{"formula": "a regular Si-Si bond with added Cl near the interface of Si4O5N2 on Si(001)", "case": "1.0 Å into the Si from interface 1", "xc": "HSE06", "remark": "one site in one model", "spin-only total magnetic moment of the supercell, charge state +1 [Bohr magnetons]": 0.00, "nearest-neighbor distance of the Cl atom, to Si, charge state +1 [Å]": 2.113, "IAO charge of the Cl atom, charge state +1 [e]": -0.18}
{"formula": "O_i near the SiO2/Si(001) interface at a biaxial strain of ε = +1.5%", "case": "a-SiO2, 5.1 Å from interface 2, bonding 1 O + 1 Si (charge 0) / 2 Si (charge -2)", "xc": "HSE06", "remark": "one site in one model; its depth differs with its charge", "spin-only total magnetic moment of the supercell, charge state -2 [Bohr magnetons]": 0.00, "nearest-neighbor distance of the O atom, to Si, charge state -2 [Å]": 1.613, "IAO charge of the O atom, charge state -2 [e]": -0.93}